DFT results

When Tc incorporated on the Zr sublattice in monoclinic zirconium oxide (charge -3, spin 1, about C1 symmetry, nucleus: Tc with 4 O at 1.98 to 2.13 Å and 2 Zr at 2.71 to 2.75 Å, part of the defect and with the most spin) is calculated with DD-PBE0 on HSE06 geometries (remark: not checked against measurements; this charge is never the stable one; the ground state is unsure), the quadrupole coupling eQVzz/h of ⁹⁹Tc is -26.6 MHz.